Computed values

1. In-Ga-Zn oxide (amorphous, 1:3:2 metal atomic ratio), O atom (bonded to 1 In and 2 Ga; 3.95 Å from the defect) at interstitial H (charge -1; as H on metal; nearest metals Zn at 1.7 Å, Zn at 1.7 Å, Zn at 2.4 Å, Zn at 3.1 Å and In at 3.1 Å): LAK on r²SCAN geometries (remark: such values missed their lab check; a learned potential made the glass; usually not the lowest form at this charge) nuclear quadrupole coupling constant C_Q of ¹⁷O 4.88 MHz
2. α-aluminum oxide, vacancy–vacancy complex (V_O–V_O), charge -1, spin 1/2, about Ci symmetry, nucleus: Al with 6 O at 1.84 to 1.98 Å, 5.52 Å from the atom with the most spin, mean of 2 alike: PBEsol on HSE06 geometries (remark: the isotropic part lacks core polarization) ²⁷Al Fermi contact coupling A_iso 23.6 MHz, ²⁷Al anisotropic hyperfine constant b (A∥ = a + 2b) 0.61 MHz
3. baddeleyite-type hafnia, Hf vacancy, charge -3, spin 1/2, about C1 symmetry, nucleus: Hf with 7 O at 2.06 to 2.22 Å, 3.17 Å from the atom with the most spin: HSE06 (remark: this charge is never the stable one) spin-up minus spin-down electron count in the atom's Voronoi cell -0.003 electrons, N_d↑ − N_d↓ in the atom's PAW sphere -0.002 electrons
4. Ru (0001), bare, reaction CHO2* → H* + CO2 at a full inhibitor layer of HCOOH (bound by HCOOH → CHO2* + ½ H2; 7.6 per nm²), 1.57 nm² periodic slab model: transition-state theory on optB88-vdW//r²SCAN+rVV10 (remark: r2SCAN+rVV10 missed its lab check on layers' densities and losses; a higher saddle may lie on the way) E_a(forward, 250 °C) in the Arrhenius rate law 0.96 eV, log10 of the forward rate coefficient in s⁻¹ at 250 °C 3.9, log10 of the backward rate constant (s⁻¹) at 250 °C 12.6
5. gas-phase reaction Al(OEt)3 → AlH(OEt)2 + MeCHO: transition-state theory on ωB97M-V//PBE0-D3(BJ) (remark: not checked against measurements; the saddle lies below the separated products) base-10 logarithm of the high-pressure limiting rate constant (in s⁻¹) at 200 °C -4.9, base-10 logarithm of the high-pressure limiting rate constant (in s⁻¹) at 300 °C -1.6, base-10 logarithm of the high-pressure limiting rate constant (in s⁻¹) at 400 °C 0.7
6. CpH adsorbed on bare NiAl(110), coverage 1.08 per nm², intact: r²SCAN+rVV10 net Bader charge of the adsorbate -0.74 e, Δφ upon adsorption -1.05 eV
7. PhEt adsorbed on α-cristobalite SiO2(101) with 4.9 single silanols per nm², molecular adsorbate, areal density 0.61 nm⁻²: RPBE-D3//r²SCAN+rVV10 (remark: the same calculation in r2SCAN+rVV10 missed its lab check) ΔE_ads (negative means binding) -0.65 eV
8. near-interfacial Zn-on-In defect (H added) in Al₂O₃ (amorphous) on In₂O₃(001) (bixbyite), 3.9 Å from interface 1, on the bixbyite In₂O₃ side: HSE06 (remark: one site in one model) net spin magnetic moment in charge state +2 0.00 μ_B
9. InMe3 adsorbed on TiN(111), with a full layer of O in the places of the next N, molecular adsorbate, areal density 1.08 nm⁻²: r²SCAN+rVV10 (remark: an idealized termination; at best metastable, as a reacted form is lower in r2SCAN+rVV10) adsorption-induced deformation energy of the surface 0.03 eV, distortion energy of the adsorbate, E_dist,ads 0.06 eV, interaction energy of the deformed adsorbate and surface -0.76 eV, non-local dispersion part of the adsorption energy -0.43 eV
10. initially bare Al(110), after adsorbing 6.7 F per nm², removal of one surface atom as AlF3(g), 0.90 nm² cell: rev-vdW-DF2//r²SCAN+rVV10 (remark: not checked against measurements; a rebuilt layer, which a real surface needn't reach; an upper bound) lowest removal energy found among the sites, with any ligands supplied by the surface 2.30 eV
11. amorphous InGaZnO₄, In atom (bonded to 5 O; to 6 O without the defect; 2.54 Å from the defect) at an O vacancy holding one H (charge +1; as H on metal; the missing O was bonded to 3 In and 1 Zn; nearest metals Zn at 1.8 Å, In at 2.2 Å, In at 2.3 Å, In at 2.5 Å and Zn at 3.0 Å): HSE06 on r²SCAN geometries (remark: such values missed their lab check, which had only other elements; a learned potential made the glass) ¹¹⁵In C_Q 200 MHz
12. a-Ga-Zn-O (cation ratio Ga:Zn = 1:1), Zn atom (bonded to 3 O; to 4 O without the defect; 2.30 Å from the defect) at an O vacancy (charge 0; the missing O was bonded to 2 Ga and 2 Zn; nearest metals Ga at 1.4 Å, Ga at 1.6 Å, Zn at 2.3 Å, Zn at 2.8 Å and Zn at 2.9 Å): HSE06 on r²SCAN geometries (remark: such values missed their lab check; a learned potential made the glass) ⁶⁷Zn quadrupolar coupling constant C_Q 45.7 MHz
13. hydroxylated ZrO₂(1̄11) in the monoclinic phase, with 4.5 bridging OH/nm², reaction O-[C3H9Si]* + MoO2Cl2 → O-MoO2Cl* + [C3H9Si]Cl at a full inhibitor layer of (dimethylamino)trimethylsilane (bound by SiMe3(NMe2) + H* → SiC3H9* + C2H7N; 3.0 per nm²), less one molecule per cell,, 10 Pa gas pressure, 1.33 nm² cell: transition-state theory on r²SCAN+rVV10 (remark: not checked against measurements; with estimated vibrations) log10 of the attempt frequency for reaction from the adsorbed state in s⁻¹ at 400 °C 13.2, log10 of the forward rate constant from the adsorbed state (s⁻¹) at 400 °C 3.0
14. gas-phase ion-pair formation e⁻ + SnCl2(thf) → SnCl2⁻ + THF⁺ + e⁻, thf: tetrahydrofuran: B2GP-PLYP-D3(BJ)//ωB97X-D3(BJ) (remark: not checked against measurements) 0 K thermochemical threshold energy 8.69 eV
15. a-Ga-Zn-O (cation ratio Ga:Zn = 5:1), O atom (bonded to 3 Ga; 2.95 Å from the defect) at an O vacancy (charge +2; the missing O was bonded to 1 Ga and 2 Zn; nearest metals Ga at 2.3 Å, Zn at 2.9 Å, Ga at 2.9 Å, Zn at 2.9 Å and Ga at 3.3 Å): HSE06 on r²SCAN geometries (remark: such values missed their lab check; a learned potential made the glass) nuclear quadrupole coupling constant C_Q of ¹⁷O 5.65 MHz
16. Al(N(CH3)2)(hfac) adsorbed on Al-terminated θ-CuAl2(001), hfac: hexafluoroacetylacetonate: optB88-vdW//rev-vdW-DF2 (remark: the same calculation in rev-vdW-DF2 missed its lab check) formation energy (against Al(s), CH4(g), NH3(g), H2O(g), HF(g) and H2(g)) 6.16 eV
17. H loss from cyclic C(CHCH)CHCHCHCH* to cyclic C(CHC)CHCHCHCH* and adsorbed H on Al-terminated RuAl(100): harmonic transition-state theory on rev-vdW-DF2 (remark: this method missed its lab check on barriers) log10 k_fwd (s⁻¹) at 200 °C 3.5, log10 k_fwd (s⁻¹) at 300 °C 5.1, log10 k_fwd (s⁻¹) at 400 °C 6.3, log10 of the site-normalized backward rate constant in s⁻¹ at unit coverages, 300 °C 10.9
18. amorphous In-Zn oxide (In:Zn = 1:1), In atom (bonded to 6 O; 2.68 Å from the defect) at interstitial H (charge +1; as a hydroxyl; nearest metals Zn at 2.2 Å, Zn at 2.4 Å, Zn at 2.5 Å, In at 2.6 Å and In at 2.7 Å): LAK on r²SCAN geometries (remark: such values missed their lab check, which had only other elements; a learned potential made the glass; includes a lasting rearrangement of the glass; the sign means little, as η is near 1) ¹¹⁵In C_Q -128 MHz
19. In-Ga-Zn oxide (amorphous, 2:3:1 metal atomic ratio), In atom (with a share of the trapped electrons; neighbours O at 2.19, 2.21, 2.35 and 2.39 Å; nearest metal Ga at 2.83 Å; 3.14 Å from the defect) at interstitial H (charge -1; as a hydroxyl; nearest metals Ga at 2.5 Å, Ga at 2.6 Å, Ga at 2.6 Å, In at 2.9 Å and In at 2.9 Å): LAK on r²SCAN geometries (remark: such values missed their lab check, which had only other elements; a learned potential made the glass; it may ionize in a larger cell; metals trap two of the electrons, and in HSE06 such forms are almost never as stable as charge +1; the sign means little, as η is near 1) ¹¹⁵In C_Q -290 MHz, η (EFG) 0.98
20. titanium carbide (Fm3̄m), vacancy-assisted Ag migration, replacing carbon, with a carbon-site vacancy as its partner: r2SCAN (remark: this method missed its lab check) extrinsic diffusion activation energy (fixed vacancy concentration) 3.00 eV
21. P63mc 4H-SiC with 6.25% P occupancy of the C sublattice (3.0×10²¹ cm⁻³), neutral impurity under periodic boundary conditions, hexagonal-layer site surrounded by 4 Si, site-symmetry group 3m, cell held at the undoped r2SCAN lattice, without spin-orbit coupling: LAK on r²SCAN geometries (remark: not checked against measurements) calculated band gap of the pristine host 3.008 eV
22. bare W(110), ZrCl4 adsorbed, 1.13 nm² cell: optB88-vdW//r²SCAN+rVV10 (remark: not checked against measurements; the adsorbed molecule has a nearly broken bond) energy of molecular adsorption, with negative values meaning bound -2.90 eV
23. the gas-phase ligand exchange SiH2Cl2 + Zn(C2H5)2 → SiHCl2CH2CH3 + ZnH(C2H5): ωB97X-D3(BJ) Si–H bond distance (reacting bond, first reactant) 1.47 Å, Mayer bond order in reactant 1 of the Si–H bond involved in the reaction 0.94, net charge on the Si atom in reactant 1 by Hirshfeld partitioning 0.35 e, length of the reacting Zn–C bond in the second reactant 1.96 Å, BO_Mayer(Zn–C) of the reacting bond in reactant 2 0.97, Hirshfeld charge on Zn in the second reactant 0.48 e
24. Li single atom + V_Se(top) + V_Se(bottom), same column, in free-standing 1H-WSe₂ monolayer: HSE06+rVV10 on r²SCAN+rVV10 geometries (remark: the same calculation in r2SCAN+rVV10 missed its lab check; the path crosses beside the opening) transition-state energy for penetration relative to the free atom 1.22 eV, energy difference between the penetration transition state and an adatom on the pristine sheet, positive if the transition state is higher 2.40 eV
25. gas-phase dissociative ionization e⁻ + BMe2(NEtMe) → BMe2 + NEtMe⁺ (rearranged) + 2 e⁻: B2GP-PLYP-D3(BJ)//ωB97X-D3(BJ) (remark: not checked against measurements) 0 K thermochemical threshold energy 10.38 eV
26. polar Pca2₁ phase of HfO₂ with 6.25 cat.% Y and compensating vacancies on 1.56% of O sites, the Y filling adjacent cation planes perpendicular to b in turn, σ = 0, Hf₃₀Y₂O₆₃ cell, uniform +P → tetragonal → −P switching: r2SCAN half the switched polarization along c 47.4 μC/cm²
27. non-crystalline ZrO₂ layer over a non-crystalline Al₂O₃ underlayer, O atom (bonded to 4 Al at 1.81 to 2.03 Å; 1.6 Å into the amorphous Al2O3 from the interface) in a stack: r²SCAN ΔSCF on HSE06 geometries (remark: atoms' shifts narrowly missed their lab check; one small model of the interface; includes this model's interface dipole) O 1s chemical shift from the average binding energy in the bulk-like region of the amorphous ZrO₂ 1.02 eV
28. amorphous Si₃N₄ with 4.3 NH₂ and 4.3 NH per 100 Å² of surface, butanethiol adsorbed, 1.16 nm² periodic slab model: transition-state theory on rev-vdW-DF2//r²SCAN+rVV10 (remark: not checked against measurements; one patch of a glass that a learned potential made; the slab has a lower form) E_a(molecular desorption, 250 °C) in the Arrhenius rate law 0.61 eV, 150 °C rate constant for desorption as the intact molecule, as log10(k/s⁻¹) 10.1, 250 °C rate constant for desorption as the intact molecule, as log10(k/s⁻¹) 11.5, 350 °C rate constant for desorption as the intact molecule, as log10(k/s⁻¹) 12.4, 450 °C rate constant for desorption as the intact molecule, as log10(k/s⁻¹) 13.1
29. bixbyite indium(III) oxide, Fe interstitial: r2SCAN distance between Fe and its nearest neighbor O in the +4 charge state 1.87 Å, distance between Fe and its nearest neighbor O in the +3 charge state 1.93 Å, distance between Fe and its nearest neighbor O in the +2 charge state 1.95 Å
30. ditantalum nitride (P3̄1m), F hopping between interstitial positions, slowest axis ∥ [001]: r²SCAN + harmonic transition-state theory (remark: not checked against measurements; most of the impurity would be trapped at vacancies, so a measured diffusivity would be lower; reaching this path from the most stable site may cost more) log10 of the diffusion coefficient in m²/s at 100 °C -22.8, log10 of the diffusion coefficient in m²/s at 400 °C -15.4, log10 of the diffusion coefficient in m²/s at 800 °C -12.0, activation energy for diffusion from the Arrhenius slope at 400 °C 1.23 eV, base-10 logarithm of the Arrhenius prefactor for diffusion in m²/s at 400 °C -6.2
31. α-germanium telluride, Zn on the Ge site: r²SCAN+rVV10 Q_Bader(Zn), q = 0 0.57 e
32. gas-phase reaction AsH2(NiPr2) → AsH + HNiPr2: transition-state theory on r²SCAN-D4//PBE0-D3(BJ) (remark: not checked against measurements; the products need a change of spin) base-10 logarithm of the high-pressure limiting rate constant (in s⁻¹) at 200 °C -4.3, base-10 logarithm of the high-pressure limiting rate constant (in s⁻¹) at 300 °C -1.3, base-10 logarithm of the high-pressure limiting rate constant (in s⁻¹) at 400 °C 0.9